First-principles data

transition-state theory on rev-vdW-DF2//r²SCAN+rVV10 gives ZrCl4 adsorbed on a full inhibitor layer of (dimethylamino)trimethylsilane (bound by SiMe3(NMe2) + H* → SiC3H9* + C2H7N; 2.5 per nm²) on a-HfO2 slab with 6.7 surface OH per nm² (A = 1.19 nm² per cell) (remark: not checked against measurements; one patch of a glass that a learned potential made; with estimated vibrations) a Arrhenius activation energy of molecular desorption (250 °C) of 0.77 eV, a log10 of the rate constant of molecular desorption in s⁻¹ (150 °C) of 9.8, a log10 of the rate constant of molecular desorption in s⁻¹ (250 °C) of 11.6 and a log10 of the rate constant of molecular desorption in s⁻¹ (350 °C) of 12.8.
transition-state theory on optB88-vdW//r²SCAN+rVV10 predicts that RuO4 adsorbed on a full inhibitor layer of butyltrihydroxysilane (bound by Si(nBu)(OH)3 → SiC4H11O3* + ½ H2; 5.1 per nm²) on clean (0001) surface of ruthenium (A = 1.57 nm² per cell) (remark: not checked against measurements; the adsorbed precursor is ionized, so this holds only at about one per cell; with estimated vibrations) has a Arrhenius activation energy of molecular desorption (250 °C) of 0.83 eV, a log10 of the rate constant of molecular desorption in s⁻¹ (150 °C) of 5.5, a log10 of the rate constant of molecular desorption in s⁻¹ (250 °C) of 7.4 and a log10 of the rate constant of molecular desorption in s⁻¹ (350 °C) of 8.7.
transition-state theory on rev-vdW-DF2//r²SCAN+rVV10 predicts that (ethylcyclopentadienyl)(pyrrolyl)ruthenium adsorbed on clean TiN (100) facet (A = 1.16 nm² per cell) (remark: not checked against measurements; a lower, reacted state exists) has a Arrhenius activation energy of molecular desorption (250 °C) of 1.34 eV, a log10 of the rate constant of molecular desorption in s⁻¹ (150 °C) of 2.3, a log10 of the rate constant of molecular desorption in s⁻¹ (250 °C) of 5.4, a log10 of the rate constant of molecular desorption in s⁻¹ (350 °C) of 7.4 and a log10 of the rate constant of molecular desorption in s⁻¹ (450 °C) of 8.9.
transition-state theory on r²SCAN+rVV10 gives triethylaluminium adsorbed on a full inhibitor layer of aniline (bound by aniline → C6H6N* + ½ H2; 2.7 per nm²), less one molecule per cell, on clean (110) surface of tungsten (A = 1.48 nm² per cell) (remark: not checked against measurements; with estimated vibrations) a Arrhenius activation energy of molecular desorption (250 °C) of 2.15 eV, a log10 of the prefactor of molecular desorption in s⁻¹ (250 °C) of 20.4, a log10 of the rate constant of molecular desorption in s⁻¹ (150 °C) of -5.2, a log10 of the rate constant of molecular desorption in s⁻¹ (250 °C) of -0.3 and a log10 of the rate constant of molecular desorption in s⁻¹ (350 °C) of 3.1.
transition-state theory on HSE06-D3(BJ)//r²SCAN+rVV10 gives dicarbonyl(methylcyclopentadienyl)(nitrosyl)molybdenum adsorbed on a full inhibitor layer of bis(dimethylamino)dimethylsilane (bound by SiMe2(NMe2)2 + H* → SiC4H12N* + C2H7N; 2.1 per nm²) on a-SiO2 slab with 4.1 surface OH per nm² (A = 1.45 nm² per cell) (remark: not checked against measurements; one patch of a glass that a learned potential made; the slab has a lower form; with estimated vibrations) a Arrhenius activation energy of molecular desorption (250 °C) of 0.71 eV, a log10 of the rate constant of molecular desorption in s⁻¹ (150 °C) of 9.4, a log10 of the rate constant of molecular desorption in s⁻¹ (250 °C) of 11.1 and a log10 of the rate constant of molecular desorption in s⁻¹ (350 °C) of 12.2.
transition-state theory on rev-vdW-DF2//r²SCAN+rVV10 predicts that HfCl4 adsorbed on a full inhibitor layer of (dimethylamino)trimethylsilane (bound by SiMe3(NMe2) → SiC5H14N* + ½ H2; 1.9 per nm²), less one molecule per cell, on bare Cu(110) (1.08 nm² cell) (remark: not checked against measurements; the inhibitors move aside, over an unknown barrier; with estimated vibrations) has a Arrhenius activation energy of molecular desorption (250 °C) of 1.78 eV, a log10 of the rate constant of molecular desorption in s⁻¹ (150 °C) of -3.9, a log10 of the rate constant of molecular desorption in s⁻¹ (250 °C) of 0.1 and a log10 of the rate constant of molecular desorption in s⁻¹ (350 °C) of 2.9.
transition-state theory on rev-vdW-DF2//r²SCAN+rVV10 gives MoOCl4 adsorbed on H/Si(110) (1 H on each first-layer Si) (A = 1.25 nm² per cell) (remark: not checked against measurements; an electron probably moves on adsorption) a Arrhenius activation energy of molecular desorption (250 °C) of 0.50 eV, a log10 of the rate constant of molecular desorption in s⁻¹ (150 °C) of 10.4, a log10 of the rate constant of molecular desorption in s⁻¹ (250 °C) of 11.5, a log10 of the rate constant of molecular desorption in s⁻¹ (350 °C) of 12.3 and a log10 of the rate constant of molecular desorption in s⁻¹ (450 °C) of 12.8.
transition-state theory on r²SCAN+rVV10 predicts that MoO2Cl2 adsorbed on a full inhibitor layer of benzenethiol (bound by PhSH → C6H5S* + ½ H2; 2.0 per nm²), less one molecule per cell, on clean (110) surface of molybdenum (A = 1.54 nm² per cell) (remark: not checked against measurements; with estimated vibrations) has a Arrhenius activation energy of molecular desorption (400 °C) of 4.67 eV, a log10 of the prefactor of molecular desorption in s⁻¹ (400 °C) of 18.2, a log10 of the rate constant of molecular desorption in s⁻¹ (250 °C) of -26.9, a log10 of the rate constant of molecular desorption in s⁻¹ (400 °C) of -16.8 and a log10 of the rate constant of molecular desorption in s⁻¹ (550 °C) of -10.5.